Simulation summary

DFT (r2SCAN) predicts that IrBaGeO₆ in P312, #149 (+2% (0001) biaxial strain) has an atomic volume of 15.0 Å³/atom.